Computed values

* cubic ZnS, titanium substitutional on zinc (Ti$_{\mathrm{Zn}}$): r2SCAN with HSE06 band edges (remark: this method missed its lab check on levels) zero-phonon line (ZPL) for hole capture at q = 0 1.95 eV, reorganisation energy λ for hole capture by a centre of charge 0 0.39 eV, average vibrational quantum for hole capture by a center of charge 0 36 meV, lower bound to the Huang-Rhys S factor for hole capture at a centre in charge state 0 10.8, classical activation energy for non-radiative capture of a hole by the defect with charge 0 1.54 eV, photoluminescence linewidth at room temperature for recombination of a valence-band hole with the defect in charge state 0 0.36 eV
* the aqueous conversion of [Ce(C3H6NO2)(H2O)6]²⁺ (square antiprismatic, doublet, ligand bound by 2 carboxyl O) to [Ce(C3H6NO2)(H2O)7]²⁺ (tricapped trigonal prismatic, doublet, ligand bound by 2 carboxyl O), balanced by liquid water; ligand, in any protonation state: β-alaninate: ωB97M-V/SMD//B3LYP-D4 with 12 explicit outer waters and a learned potential's vibrations (remark: not checked against measurements; unsure by about 10 kJ/mol) change in standard Gibbs free energy at 25 °C 21.0 kJ mol⁻¹
* Ca-substituted InAs (F-43m, 3.12% Ca occupancy on the In site, 5.6×10²⁰ cm⁻³), periodic doping, neutral charge state, lattice vectors held at pristine r2SCAN+rVV10 values, SOC off: LAK on r2SCAN geometries (remark: not checked against measurements) hole Fermi energy measured down from the top of the valence band 0.151 eV, energy difference between the conduction band edge and the Fermi level (E$_{c}$ − E$_{F}$) 0.825 eV
* the aqueous cleavage of the Zr-O bond of Zr(OH)3-OZr(OH)3 (a cluster model of ZrO2) by HF2⁻, 2 further explicit waters, etchant at 1 mol/L, a path on which the metal first binds the new group: ωB97M-V/C-PCM//B3LYP-D4 (remark: this method missed its lab check; includes the metal's uptake of water; the metal may hold too few waters; forms with a further bridge, which can be much lower, were left out) Gibbs free energy of association of the separated reactants into the reactant complex at 25 °C -54.5 kJ mol⁻¹, ΔG of TS1 for Zr-F bond formation at 25 °C with respect to the separate reactants -51.9 kJ mol⁻¹, Gibbs free energy at 25 °C of intermediate Int1 (after the metal binds a new ligand other than water, before bond cleavage) referenced to the infinitely separated reactants -124.7 kJ mol⁻¹, relative free energy of TS2 at 25 °C (Zr-F bond formation, separated reactants taken as zero) -119.5 kJ mol⁻¹, second-intermediate free energy referenced to the free reactants (bond not yet broken, entering group other than water bonded to the metal, 25 °C) -194.9 kJ mol⁻¹, Gibbs free energy of TS3 (H transfer) relative to the separated reactants at 25 °C -137.9 kJ mol⁻¹
* amorphous 2:3:1 indium-gallium-zinc oxide, O atom (bonded to 1 In, 1 Ga and 1 Zn at 1.84 to 2.09 Å), defect-free, melt-quenched sample 8: HSE06 on r2SCAN geometries (remark: such values missed their lab check; a learned potential made the glass) nuclear quadrupole coupling constant C_Q of ¹⁷O 5.03 MHz
* amorphous 2:1:3 indium-gallium-zinc oxide, O atom (bonded to 1 In and 3 Zn at 1.93 to 2.21 Å), defect-free, melt-quenched sample 6: HSE06 on r2SCAN geometries (remark: such values missed their lab check; a learned potential made the glass) nuclear quadrupole coupling constant C_Q of ¹⁷O 4.04 MHz
* three-step thermal ALD of Mo$_{5}$Si$_{3}$ with MoF$_{6}$, SiCl$_{4}$ and H$_{2}$ pulses, in that order, on Si-terminated Mo$_{5}$Si$_{3}$(110), doses: 10 Pa for 2 s then 100 Pa for 10 s then 100 Pa for 10 s, with 5 s purges: a mean-field microkinetic model on RPBE//rev-vdW-DF2 (worse than guessing on published processes) (remark: this model missed its lab check; saturation is unsure, as dense layers rebuild the surface; no growth of Mo5Si3; that may be false, as this functional puts deposition too far uphill; not yet steady) net growth per cycle of molybdenum at a deposition temperature of 200 °C 0.00 atoms/nm², net growth per cycle of silicon at a deposition temperature of 200 °C 0.00 atoms/nm²
* a-InZnO (In:Zn = 1:2), O atom (bonded to 2 In and 2 Zn; 3.11 Å from the defect) at an O vacancy (charge +2; the missing O was bonded to 2 In and 1 Zn; nearest metals In at 2.1 Å, Zn at 2.2 Å, In at 2.3 Å, Zn at 2.6 Å and Zn at 3.2 Å): HSE06 on r2SCAN geometries (remark: such values missed their lab check; a learned potential made the glass) nuclear quadrupole coupling constant C_Q of ¹⁷O -3.40 MHz
* defect complex of C_O and H near the interface of amorphous HfO$_{2}$ on amorphous InGa$_{3}$Zn$_{2}$O$_{8}$, a-InGa$_{3}$Zn$_{2}$O$_{8}$ side of interface 1, d = 1.9 Å: DFT-HSE06 (remark: one site in one model; one charge is only metastable; this method missed its lab check) (+1/0) charge transition level above the VBM of amorphous InGa$_{3}$Zn$_{2}$O$_{8}$ 3.90 eV
* elementary step MoF$_{5}$* → MoF$_{4}$* + F* on tetragonal MoSi$_{2}$(112) (Si termination) with N(CH$_{3}$)$_{2}$ pre-adsorbed at 3.2 per nm², surface cell area 1.24 nm²: r2SCAN+rVV10//rev-vdW-DF2 (remark: the same calculation in rev-vdW-DF2 missed its lab check on clean surfaces' barriers; no saddle, as the path falls straight to the products; further bonds break past the saddle) peak energy of the proposed reaction pathway with respect to the gaseous reactant -2.76 eV
* diamond cubic Si in Fd$\bar{3}$m, #227, tantalum interstitial defect (Ta$_{\mathrm{i}}$), defect charge +2, spin moment 3 μ$_{B}$, concentration 1·10²⁰ cm⁻³, neglecting scattering by free electrons and holes: HSE06 (partly with r2SCAN force constants) + T-matrix and Boltzmann transport (remark: the same calculation in r2SCAN missed its lab check on dopants that give free carriers; leaves out scattering by the defect's spin or reorientation) phonon thermal conductivity at 200 K 66.0 W/m·K, phonon thermal conductivity at 400 K 41.7 W/m·K, phonon thermal conductivity at 600 K 31.9 W/m·K
* gas-phase protolysis Ti(N(CH3)2)3Cp + HI → Ti(N(CH3)2)3I + CpH: ωB97M-V//ωB97X-D3(BJ) κ$_{Eck}$ at 100 °C for the highest-lying TS 1, κ$_{Eck}$ at 200 °C for the highest-lying TS 1, κ$_{Eck}$ at 300 °C for the highest-lying TS 1, κ$_{Eck}$ at 400 °C for the highest-lying TS 1